Simulation summary

compound & system & functional & remark & result \\
\hline
HNMe2 adsorbed on fluorinated anatase TiO2(001), with 4.7 terminal F per nm² & undissociated, 0.78 molecules/nm² & RPBE-D3//r2SCAN+rVV10 & not checked against measurements; the real surface's reconstruction is left out & adsorption energy (negative if bound) -1.29 eV \\
A-type La2O3 & N dopant on an O site complexed with an Y dopant on a La site, charge 0, spin 1/2, on the O site with 6 La at a mean 2.73 Å, about Cs symmetry, nucleus: O with 4 La at 2.36 to 2.45 Å, 5.01 Å from the atom with the most spin, mean of 2 alike & PBEsol on HSE06 geometries & - & isotropic ¹⁷O hyperfine coupling a -1.97 MHz; axial ¹⁷O hyperfine coupling b (A∥ = a + 2b) -1.89 MHz; quadrupole coupling eQVzz/h of ¹⁷O -0.53 MHz; net spin on the atom (in its Voronoi cell) 0.012 electrons \\
splitting of Ir(CH2CHCH2)3* into Ir(CH2CHCH2)2* and CH2CHCH2* on the (211) face of iridium with preadsorbed hydrogen at 5.5 × 10¹⁴ cm⁻² & slab cell with a surface area of 1.82 nm² & harmonic transition-state theory on RPBE//rev-vdW-DF2 & may be too fast, as any rise to the separated fragments isn't counted & log10 of the forward rate constant in s⁻¹ (200 °C) 11.3; log10 of the forward rate constant in s⁻¹ (300 °C) 11.6; log10 of the forward rate constant in s⁻¹ (400 °C) 11.8 \\
clean GaAs(110) & C atom (bonded to O and Co; one of 2 alike) of intact adsorbed CoCp(CO)2, surface coverage 0.74 nm⁻² & PBEsol ΔSCF on r2SCAN+rVV10 geometries & its lab check passed, but had no case like this; less sure, as electrons probably drifted into a level that the hole pulls down & core-level C 1s binding energy (from the vacuum level of the adsorbate-free surface, calibrated to one measured line) 292.46 eV \\
surface step cod* + O* → cyclo[CH2CH2CHCHCH2CHCHCH]* + OH* on Rh(100) & cod: 1,5-cyclooctadiene & harmonic transition-state theory on rev-vdW-DF2 & this method missed its lab check on barriers; a lower path, on which other bonds change too, may exist & log10 of the forward rate constant in s⁻¹ (200 °C, per site at unit coverages) 1.5; log10 of the forward rate constant in s⁻¹ (300 °C, per site at unit coverages) 3.6; log10 of the forward rate constant in s⁻¹ (400 °C, per site at unit coverages) 5.0; log10 of the backward rate constant in s⁻¹ (300 °C, per site at unit coverages) -0.9 \\
(0001) face of 4H-SiC fully covered with OH, one on each surface Si atom & ordered monolayer of the aminosilane C10H17NSi (O-H* + R-SiMe2(NMe2) → O-SiMe2R* + HNMe2, R = phenyl), 2.44 molecules per square nanometre, with 1 in the computational cell & rev-vdW-DF2 & this kind of calculation missed its lab check; on the hexagonally stacked one of this polytype's two terraces; such changes were mostly too negative; the uncoated slab has two close forms, which differ in work function & change in work function on coating (the step in the vacuum level, with no band bending) -0.19 eV \\
gas-phase abstraction Si(CH3)3(N(CH3)2) + O → Si(CH3)3(N(CH2)(CH3)) + OH & - & ωB97M-V//ωB97X-D3(BJ) & - & reaction enthalpy at 298 K -52.6 kJ/mol; Gibbs energy of reaction at 100 °C and 1 bar -64.9 kJ/mol; Gibbs energy of reaction at 200 °C and 1 bar -68.6 kJ/mol; Gibbs energy of reaction at 300 °C and 1 bar -72.4 kJ/mol; Gibbs energy of reaction at 400 °C and 1 bar -76.3 kJ/mol \\
amorphous Ga2O3 & Ga atom (bonded to 4 O; 3.78 Å from the defect) at an O vacancy (charge +2; the missing O was bonded to 2 Ga; nearest metals Ga at 2.5 Å, Ga at 2.9 Å, Ga at 3.2 Å, Ga at 3.4 Å and Ga at 3.6 Å) & r2SCAN meta-GGA & such values missed their lab check; a learned potential made the glass; includes a lasting rearrangement of the glass & quadrupole coupling C_Q of ⁷¹Ga -17.5 MHz; field-gradient asymmetry η 0.35 \\